DFT results

With r²SCAN + Landauer transport, we obtain for the Sc-rich antiphase boundary on (1 0 1) with displacement vector 1/2[1 -1 0] in L12 Al3Sc (remark: this method missed its lab check on pure metals' clean boundaries) a specific resistance (resistance × area) of 1.33 fΩ m², an electron reflection coefficient R (mean) of 43.3 % and a conductance per area from the Landauer formula of 0.3247 ×10¹⁵ S/m². Calculations on the fcc Rh(111) / 12.4 N atoms per nm² / fcc Rh(111) junction (listed from the bottom up, close-packed rows parallel, the two leads twinned) with LAK + Landauer transport (remark: the same calculation in r2SCAN missed its lab check on sharp joins of pure metals; an idealized interface) yield a specific resistance (resistance × area) of 0.876 fΩ m², an electron reflection coefficient R (mean) of 66.0 % and a conductance per area from the Landauer formula of 0.7536 ×10¹⁵ S/m². With r²SCAN + Landauer transport, we obtain for the Σ35 (513)[11-2] symmetric tilt grain boundary in bcc Mo (remark: this method missed its lab check; may not be converged) a specific resistance (resistance × area) of 0.876 fΩ m², an electron reflection coefficient R (mean) of 51.2 % and a conductance per area from the Landauer formula of 0.5844 ×10¹⁵ S/m². Calculations on the (314̄2) boundary between twin-related grains of close-packed hexagonal Ru with r²SCAN + Landauer transport (remark: this method missed its lab check) yield a specific resistance (resistance × area) of 0.841 fΩ m², an electron reflection coefficient R (mean) of 56.5 % and a conductance per area from the Landauer formula of 0.6720 ×10¹⁵ S/m². Calculations on the asymmetric 46.8° grain boundary (1 -12 8)/(14 -3 2) (Σ19) in fcc Ir with r²SCAN + Landauer transport (remark: this method missed its lab check) yield a specific resistance (resistance × area) of 0.510 fΩ m², a ⟨R⟩ for electrons impinging from the (1 1̄2 8) grain of 50.9 %, a ⟨R⟩ for electrons impinging from the (14 3̄ 2) grain of 51.1 % and a conductance per area from the Landauer formula of 1.000 ×10¹⁵ S/m². With PBEsol + Landauer transport, we obtain for the asymmetric 48.6° grain boundary (2 -5 0)/(-14 -1 8) (Σ87) in CsCl-type RuAl (remark: the same calculation in r2SCAN missed its lab check on pure metals' clean boundaries; a form of nearly equal energy has another resistance) a specific resistance (resistance × area) of 1.54 fΩ m², a ⟨R⟩ for electrons impinging from the (2 5̄ 0) grain of 67.0 %, a ⟨R⟩ for electrons impinging from the (1̄4 1̄ 8) grain of 67.5 % and a conductance per area from the Landauer formula of 0.4375 ×10¹⁵ S/m². With PBEsol + Landauer transport, we obtain for the Σ41 (910)[001] symmetric tilt grain boundary in fcc Cu (remark: the same calculation in r2SCAN missed its lab check) a specific resistance (resistance × area) of 0.0709 fΩ m², an electron reflection coefficient R (mean) of 7.36 % and a conductance per area from the Landauer formula of 1.038 ×10¹⁵ S/m². Calculations on the Σ19 (116)[1-10] symmetric tilt grain boundary in fcc Al with PBEsol + Landauer transport (remark: the same calculation in r2SCAN missed its lab check; a lower structure may exist) yield a specific resistance (resistance × area) of 0.295 fΩ m², an electron reflection coefficient R (mean) of 31.1 % and a conductance per area from the Landauer formula of 1.056 ×10¹⁵ S/m². Calculations on the bcc Mo(110) / C40 VSi2(0001) junction (listed from the bottom up, matched at 10:4 surface cells, strained by up to 0.8%, each crystal's close-packed rows turned from the last one's by 4°) with r²SCAN + Landauer transport (remark: this method missed its lab check on sharp joins of pure metals; an idealized interface) yield a specific resistance (resistance × area) of 2.50 fΩ m², a mean reflection coefficient for electrons arriving from the bottom Mo layer of 79.1 %, a R̄ (incident from the upper VSi₂) of 41.6 % and a conductance per area from the Landauer formula of 0.2417 ×10¹⁵ S/m². With r²SCAN + Landauer transport, we obtain for the asymmetric 50.1° grain boundary (2 -3 0)/(-2 8 -7) (Σ39) in fluorite NiSi2 (remark: this method missed its lab check on pure metals' clean boundaries; a lower structure may exist; may depend on the cell's size; may not be converged) a specific resistance (resistance × area) of 3.86 fΩ m², a ⟨R⟩ for electrons impinging from the (2 3̄ 0) grain of 66.9 %, a ⟨R⟩ for electrons impinging from the (2̄ 8 7̄) grain of 68.3 % and a conductance per area from the Landauer formula of 0.1753 ×10¹⁵ S/m². Calculations on the Σ3 (111)[1-10] symmetric tilt grain boundary in rock-salt TaC with LAK + Landauer transport (remark: the same calculation in r2SCAN missed its lab check on pure metals' clean boundaries) yield a specific resistance (resistance × area) of 0.811 fΩ m², an electron reflection coefficient R (mean) of 48.2 % and a conductance per area from the Landauer formula of 0.5945 ×10¹⁵ S/m². With PBEsol + Landauer transport, we obtain for the bcc Mo(110) / L12 Zr3Al(111) junction (listed from the bottom up, matched at 18:4 surface cells, strained by up to 2.3%, close-packed rows parallel) (remark: the same calculation in r2SCAN missed its lab check on sharp joins of pure metals; an idealized interface) a specific resistance (resistance × area) of 1.76 fΩ m², a mean reflection coefficient for electrons arriving from the bottom Mo layer of 73.0 %, a R̄ (incident from the upper Zr₃Al) of 38.4 % and a conductance per area from the Landauer formula of 0.3175 ×10¹⁵ S/m². Calculations on two CsCl-type NiAl(110) electrodes joined by 6.9 Cl atoms per nm² (listed from the bottom up, close-packed rows parallel) with LAK + Landauer transport (remark: the same calculation in r2SCAN missed its lab check on sharp joins of pure metals; an idealized interface) yield a specific resistance (resistance × area) of 28.7 fΩ m², an electron reflection coefficient R (mean) of 96.7 % and a conductance per area from the Landauer formula of 0.03373 ×10¹⁵ S/m². Calculations on the Σ3 (44-5)/(-2-27)[1-10] asymmetric tilt grain boundary in CsCl-type IrAl with r²SCAN + Landauer transport (remark: this method missed its lab check on pure metals' clean boundaries; may not be converged) yield a specific resistance (resistance × area) of 10.4 fΩ m², a ⟨R⟩ for electrons impinging from the (445̄) grain of 76.1 %, a ⟨R⟩ for electrons impinging from the (2̄2̄7) grain of 76.5 % and a conductance per area from the Landauer formula of 0.07367 ×10¹⁵ S/m². With r²SCAN + Landauer transport, we obtain for the C54 TiSi2(001) / about 5 Å of melt-quenched TiN / C54 TiSi2(001) junction (mean of 3 small samples, listed from the bottom up, close-packed rows parallel, with a the shortest axis and c the longest) (remark: this method missed its lab check on sharp joins of pure metals; a learned potential made the glass; the film has reacted with the leads) a specific resistance (resistance × area) of 3.84 fΩ m². With r²SCAN + Landauer transport, we obtain for the Σ21 (541)[-111] symmetric tilt grain boundary in bcc W (remark: this method missed its lab check; may not be converged) a specific resistance (resistance × area) of 1.33 fΩ m², an electron reflection coefficient R (mean) of 52.2 % and a conductance per area from the Landauer formula of 0.3913 ×10¹⁵ S/m². With PBEsol + SOC + Landauer transport, we obtain for the (3 3 10)[1-10] symmetric tilt grain boundary in C11b WSi2 (remark: the same calculation in r2SCAN missed its lab check on pure metals' clean boundaries; sensitive to the cell, as the crystal has few channels) a specific resistance (resistance × area) of 8.85 fΩ m², an electron reflection coefficient R (mean) of 58.8 % and a conductance per area from the Landauer formula of 0.06645 ×10¹⁵ S/m². With LAK + Landauer transport, we obtain for the fcc Cu(111) / 1 atomic plane of bcc Mo(110) / fcc Cu(111) junction (listed from the bottom up, matched at 10:8:10 surface cells, strained by up to 1.1%, each crystal's close-packed rows turned from the last one's by 6° then 6°, the two leads aligned) (remark: the same calculation in r2SCAN missed its lab check on sharp joins of pure metals; an idealized interface) a specific resistance (resistance × area) of 0.561 fΩ m², an electron reflection coefficient R (mean) of 38.4 % and a conductance per area from the Landauer formula of 0.6843 ×10¹⁵ S/m². Calculations on the Σ43 (335)[1-10] symmetric tilt grain boundary in rock-salt TiN with PBEsol + Landauer transport (remark: the same calculation in r2SCAN missed its lab check on pure metals' clean boundaries) yield a specific resistance (resistance × area) of 1.18 fΩ m², an electron reflection coefficient R (mean) of 60.6 % and a conductance per area from the Landauer formula of 0.5123 ×10¹⁵ S/m². With PBEsol + Landauer transport, we obtain for the fcc Al(111)/TaN(111)/fcc Al(111) junction with 7 atomic layers of Ta-terminated rock-salt TaN (listed from the bottom up, matched at 16:13:16 surface cells, strained by up to 0.5%, each crystal's close-packed rows turned from the last one's by 14° then 14°, the two leads aligned) (remark: the same calculation in r2SCAN missed its lab check on sharp joins of pure metals; an idealized interface; a lower structure may exist) a specific resistance (resistance × area) of 2.82 fΩ m², an electron reflection coefficient R (mean) of 80.7 % and a conductance per area from the Landauer formula of 0.2860 ×10¹⁵ S/m². With PBEsol + Landauer transport, we obtain for bcc-Mo(110)/Mo₂O₅/bcc-Mo(110) with a roughly 4 Å melt-quenched Mo₂O₅ layer (the lowest in energy of 3 small samples, listed from the bottom up, close-packed rows parallel) (remark: the same calculation in r2SCAN missed its lab check on sharp joins of pure metals; a learned potential made the glass; the film has reacted with the leads) a specific resistance (resistance × area) of 2.82 fΩ m², an electron reflection coefficient R (mean) of 77.2 % and a conductance per area from the Landauer formula of 0.2733 ×10¹⁵ S/m². Calculations on the Σ11 (113)[1-10] symmetric tilt grain boundary in fluorite CoSi2 with r²SCAN + Landauer transport (remark: this method missed its lab check on pure metals' clean boundaries) yield a specific resistance (resistance × area) of 1.96 fΩ m², an electron reflection coefficient R (mean) of 61.2 % and a conductance per area from the Landauer formula of 0.3115 ×10¹⁵ S/m². Calculations on the Σ33 (714)[11-2] symmetric tilt grain boundary in CsCl-type RhAl with LAK + Landauer transport (remark: the same calculation in r2SCAN missed its lab check on pure metals' clean boundaries) yield a specific resistance (resistance × area) of 4.10 fΩ m², an electron reflection coefficient R (mean) of 63.0 % and a conductance per area from the Landauer formula of 0.1537 ×10¹⁵ S/m². Calculations on the Σ7 (321)[-111] symmetric tilt grain boundary in fcc Au with r²SCAN + Landauer transport (remark: this method missed its lab check) yield a specific resistance (resistance × area) of 0.258 fΩ m², an electron reflection coefficient R (mean) of 18.5 % and a conductance per area from the Landauer formula of 0.7173 ×10¹⁵ S/m².